{"formula": "cubic HfRh4Zr", "sg": "F-43m, no. 216", "xc": "PBEsol", "ΔHf [eV atom⁻¹]": -0.6}
{"formula": "rhombohedral O8PbSe2Tl2", "sg": "R-3m, no. 166", "xc": "PBEsol", "C33 [GPa]": 50.83, "C44 [GPa]": 11.08, "polycrystalline Poisson's ratio ν (Hill average)": 0.383, "polycrystalline longitudinal elastic wave velocity vl [km/s]": 2.604, "speed of sound (shear waves, polycrystal) [km/s]": 1.136, "Debye temperature ΘD from the average sound velocity [K]": 150.8}
{"formula": "monoclinic C18H19F2FeN6O3S2", "sg": "Cc, no. 9", "xc": "optPBE-vdW", "net spin moment [μB per atom]": 0.0}
{"formula": "In3Ga3AsN5", "sg": "Pm", "xc": "PBEsol", "ΔHf [eV atom⁻¹]": -0.1}
{"formula": "monoclinic B4Cr3W", "sg": "Pc, no. 7", "case": "biaxially strained by -1.2% in the (001) plane", "xc": "MGGAC", "density of states within about 0.4 eV of the Fermi energy [states/eV per atom]": 0.521}
{"formula": "orthorhombic NiRuZr2", "sg": "Pmc21, no. 26", "xc": "PBEsol", "ΔHf [eV atom⁻¹]": -0.5}
{"formula": "monoclinic Cu2O8Ti3", "sg": "C2/m, no. 12", "xc": "r²SCAN", "remark": "doubtful", "reciprocal of the direction-averaged inverse hole effective mass [m0]": 2.874}
{"formula": "YMnFeSi2", "sg": "F222", "case": "F222 order", "xc": "r²SCAN", "remark": "doubtful: it includes the strain energy of another functional's geometry", "ΔHf [eV atom⁻¹]": -0.6}
{"formula": "trigonal BaO9Sr2Ti3", "sg": "P-3m1, no. 164", "case": "biaxially strained by +0.8% in the (0001) plane", "xc": "mBJ", "reciprocal of the direction-averaged inverse hole effective mass [m0]": 1.367}
{"formula": "monoclinic Co3FePt", "sg": "P21/m, no. 11", "case": "at p = 8 GPa", "xc": "r²SCAN", "a-axis lattice constant [angstrom]": 5.683, "unit-cell parameter b [angstrom]": 3.594, "length of lattice vector c [angstrom]": 5.715, "theoretical density [g/cm³]": 12.17, "mean nearest-neighbor separation [angstrom]": 2.440, "minimum first-shell distance around Co [angstrom]": 2.412}
{"formula": "monoclinic Hg4Se2Te3Zn", "sg": "C2/m, no. 12", "xc": "r²SCAN", "ΔHf [eV atom⁻¹]": -0.1}
{"formula": "cubic IrMo6Rh", "sg": "Pm-3, no. 200", "xc": "HISS+SOC", "density of states within about 0.2 eV of the Fermi energy [states/eV per atom]": 0.674}
{"formula": "rhombohedral AgGa2InSc4", "sg": "R-3m, no. 166", "case": "at p = 8 GPa", "xc": "v2-sregTM", "density of states within about 0.2 eV of the Fermi energy [states/eV per atom]": 0.793}
{"formula": "orthorhombic AlGaSe3", "sg": "Cmc21, no. 36", "case": "+1% [001] uniaxial strain", "xc": "rev-vdW-DF2", "electron band mass [m0]": 0.13}
{"formula": "orthorhombic Fe3Ni7PdPt", "sg": "Pmm2, no. 25", "xc": "PBEsol", "net spin moment [μB per atom]": 1.2}
{"formula": "tetragonal O5PbSr4", "sg": "I4/mmm, no. 139", "xc": "PBEsol", "ΔHf [eV atom⁻¹]": -2.5}